Calculated properties

When neutral aqueous hydrolysis of Sn(OH)3–OSn(OH)3 (a cluster mimicking SnO2) at the Sn–O bond (hydrolyzed in pure water, 3 more waters included explicitly) is calculated with ωB97M-V/SMD//B3LYP-D4 (remark: this method missed its lab check; the metal has fewer neighbors than in many solids, so may react far more easily than its film; the metal may hold too few waters; ωB97M-V's barriers on metals are below measured ones; forms with a further bridge, which can be much lower, were left out), the gas-phase electronic energy component of the Gibbs free energy of activation at 25 °C is 28.9 kJ/mol, the continuum solvation correction ΔΔG_solv to the free-energy barrier at 25 °C is 13.9 kJ/mol, the zero-point energy contribution to the Gibbs free energy of activation at 25 °C is 1.4 kJ/mol and the entropic component of the activation free energy (−TΔS, 25 °C) is 5.8 kJ/mol.

When Si–Si bond scission by NH2O⁻ in water for the silicon model cluster SiF3–SiH3 (3 additional explicit H₂O, etchant at 1 mol L⁻¹, associative reaction path) is calculated with ωB97M-V/SMD//B3LYP-D4 (remark: this method missed its lab check), the gas-phase electronic energy component of the Gibbs free energy of activation at 25 °C is 83.5 kJ/mol, the continuum solvation correction ΔΔG_solv to the free-energy barrier at 25 °C is -39.0 kJ/mol, the zero-point energy contribution to the Gibbs free energy of activation at 25 °C is -4.6 kJ/mol, the thermal enthalpy term ΔH‡_therm of the Gibbs energy of activation at 25 °C is -2.7 kJ/mol and the entropic component of the activation free energy (−TΔS, 25 °C) is 6.9 kJ/mol.